r2SCAN predicts that an ordered alloy formed by replacing 1 out of every 16 W atoms with Pd in W [No. 229] (neutral W15Pd cell of symmetry Pm-3m, in tension along [100], other stresses relaxed) has a lateral strain normal to both the tensile axis and [010] at 15% elongation of -4.9 % and a lateral strain normal to both the tensile axis and [010] at 17.5% elongation of -5.9 %. r2SCAN predicts that Ag [No. 225] (in tension along [111], other stresses relaxed) (remark: past the first instability in r2SCAN) has a lateral strain normal to both the tensile axis and [1$\bar{1}$0] at 10% elongation of -2.1 %, a lateral strain normal to both the tensile axis and [1$\bar{1}$0] at 12.5% elongation of -2.5 %, a lateral strain normal to both the tensile axis and [1$\bar{1}$0] at 15% elongation of -2.8 %, a lateral strain normal to both the tensile axis and [1$\bar{1}$0] at 17.5% elongation of -3.0 %, a lateral strain normal to both the tensile axis and [1$\bar{1}$0] at 20% elongation of -3.2 % and a lateral strain normal to both the tensile axis and [1$\bar{1}$0] at 21.3% elongation of -3.3 %. r2SCAN predicts that RuSi [No. 221] (under a constant hydrostatic pressure of 4 GPa, in tension along [111], other stresses relaxed, stress and strain counted from the hydrostatic state) has a lateral strain normal to both the tensile axis and [1$\bar{1}$0] at 1% elongation of -0.4 %, a lateral strain normal to both the tensile axis and [1$\bar{1}$0] at 2.5% elongation of -0.8 %, a lateral strain normal to both the tensile axis and [1$\bar{1}$0] at 5% elongation of -1.6 % and a lateral strain normal to both the tensile axis and [1$\bar{1}$0] at 7.5% elongation of -2.2 %. r2SCAN gives BN [P63mc] (wurtzite structure, in tension along [2-1-10], other stresses relaxed) a lateral strain normal to both the tensile axis and [0001] at 1% elongation of -0.1 %, a lateral strain normal to both the tensile axis and [0001] at 2.5% elongation of -0.3 %, a lateral strain normal to both the tensile axis and [0001] at 5% elongation of -0.6 %, a lateral strain normal to both the tensile axis and [0001] at 7.5% elongation of -1.0 %, a lateral strain normal to both the tensile axis and [0001] at 10% elongation of -1.3 % and a lateral strain normal to both the tensile axis and [0001] at 12.5% elongation of -1.5 %. r2SCAN gives AlAs [No. 216] (under a constant hydrostatic pressure of 4 GPa, in tension along [100], other stresses relaxed, stress and strain counted from the hydrostatic state) a lateral strain normal to both the tensile axis and [010] at 1% elongation of -0.3 %, a lateral strain normal to both the tensile axis and [010] at 2.5% elongation of -0.9 %, a lateral strain normal to both the tensile axis and [010] at 5% elongation of -1.7 %, a lateral strain normal to both the tensile axis and [010] at 7.5% elongation of -2.4 %, a lateral strain normal to both the tensile axis and [010] at 10% elongation of -3.1 % and a lateral strain normal to both the tensile axis and [010] at 12.5% elongation of -3.6 %. r2SCAN gives Pd [No. 225] (in tension along [111], other stresses relaxed) (remark: a lower, probably false magnetic state was set aside; past the first instability in r2SCAN) a lateral strain normal to both the tensile axis and [1$\bar{1}$0] at 10% elongation of -2.5 %, a lateral strain normal to both the tensile axis and [1$\bar{1}$0] at 12.5% elongation of -2.8 %, a lateral strain normal to both the tensile axis and [1$\bar{1}$0] at 15% elongation of -3.1 %, a lateral strain normal to both the tensile axis and [1$\bar{1}$0] at 17.5% elongation of -3.4 %, a lateral strain normal to both the tensile axis and [1$\bar{1}$0] at 18.8% elongation of -3.5 % and a lateral strain normal to both the tensile axis and [1$\bar{1}$0] at 20% elongation of -3.6 %. r2SCAN gives Ti$_{2}$AlC [No. 194] (MAX-phase structure, in tension along [0001], other stresses relaxed) a lateral strain in the [2$\bar{1}$$\bar{1}$0] direction at 15% elongation of -1.9 %, a lateral strain in the [2$\bar{1}$$\bar{1}$0] direction at 17.5% elongation of -2.1 %, a lateral strain in the [2$\bar{1}$$\bar{1}$0] direction at 20% elongation of -2.2 %, a lateral strain in the [2$\bar{1}$$\bar{1}$0] direction at 22.5% elongation of -2.3 %, a lateral strain in the [2$\bar{1}$$\bar{1}$0] direction at 25% elongation of -2.4 % and a lateral strain in the [2$\bar{1}$$\bar{1}$0] direction at 27.5% elongation of -2.4 %. r2SCAN predicts that Pd$_{2}$Si [No. 189] (Fe2P-type structure, in tension along [2-1-10], other stresses relaxed) has a lateral strain in the [0001] direction at 1% elongation of -0.5 %, a lateral strain in the [0001] direction at 2.5% elongation of -1.1 %, a lateral strain in the [0001] direction at 5% elongation of -1.9 %, a lateral strain in the [0001] direction at 7.5% elongation of -2.9 %, a lateral strain in the [0001] direction at 10% elongation of -4.2 % and a lateral strain in the [0001] direction at 12.5% elongation of -5.4 %. r2SCAN predicts that Ni$_{2}$Al$_{3}$ [No. 164] (D513 structure, in tension along [10-10], other stresses relaxed) has a lateral strain in the [$\bar{1}$2$\bar{1}$0] direction at 1% elongation of -0.3 %, a lateral strain in the [$\bar{1}$2$\bar{1}$0] direction at 2.5% elongation of -0.7 %, a lateral strain in the [$\bar{1}$2$\bar{1}$0] direction at 5% elongation of -1.5 %, a lateral strain in the [$\bar{1}$2$\bar{1}$0] direction at 7.5% elongation of -2.4 %, a lateral strain in the [$\bar{1}$2$\bar{1}$0] direction at 10% elongation of -3.4 % and a lateral strain in the [$\bar{1}$2$\bar{1}$0] direction at 12.5% elongation of -4.5 %. r2SCAN predicts that NbAl$_{3}$ [No. 139] (D022 structure, under a constant hydrostatic pressure of 8 GPa, in tension along [100], other stresses relaxed, stress and strain counted from the hydrostatic state) (remark: past the first instability in r2SCAN) has a lateral strain in the [010] direction at 15% elongation of -6.0 %, a lateral strain in the [010] direction at 16.2% elongation of -7.3 % and a lateral strain in the [010] direction at 17.5% elongation of -17.7 %. r2SCAN gives an ordered alloy formed by replacing 1 out of every 16 Si atoms with Se in Si [No. 227] (neutral Si15Se cell of symmetry R3m, in tension along [111], other stresses relaxed) (remark: the cell distorts with no load, and only one orientation of that was followed; a metastable form, as the cell has a lower one with no load) a lateral strain normal to both the tensile axis and [1$\bar{1}$0] at 1% elongation of -0.2 %, a lateral strain normal to both the tensile axis and [1$\bar{1}$0] at 2.5% elongation of -0.5 %, a lateral strain normal to both the tensile axis and [1$\bar{1}$0] at 5% elongation of -0.9 %, a lateral strain normal to both the tensile axis and [1$\bar{1}$0] at 7.5% elongation of -1.3 %, a lateral strain normal to both the tensile axis and [1$\bar{1}$0] at 10% elongation of -1.6 % and a lateral strain normal to both the tensile axis and [1$\bar{1}$0] at 12.5% elongation of -1.8 %. r2SCAN predicts that Si$_{3}$N$_{4}$ [No. 159] (α-Si3N4-type structure, in tension along [2-1-10], other stresses relaxed) has a lateral strain normal to both the tensile axis and [01$\bar{1}$0] at 1% elongation of -0.2 %, a lateral strain normal to both the tensile axis and [01$\bar{1}$0] at 2.5% elongation of -0.5 %, a lateral strain normal to both the tensile axis and [01$\bar{1}$0] at 5% elongation of -0.8 %, a lateral strain normal to both the tensile axis and [01$\bar{1}$0] at 7.5% elongation of -1.2 %, a lateral strain normal to both the tensile axis and [01$\bar{1}$0] at 10% elongation of -1.5 % and a lateral strain normal to both the tensile axis and [01$\bar{1}$0] at 12.5% elongation of -1.8 %.